{"formula": "Cu5AgSn2", "sg": "Pmm2, #25", "xc": "MACE-MPA-0 (machine-learned potential)", "atomic volume [Å³/atom]": 15.3}